First-principles data

We ran DFT (PBE) on TiNbO4 [I-4m2] and found that its magnetic moment per atom is 0.10 μB/atom.
When CuPt-ordered In2PAs [R3m] is calculated with DFT (PBE) (remark: doubtful: the gap is so narrow that the bands may be crossed or inverted), the calculated bandgap energy is 0.02 eV.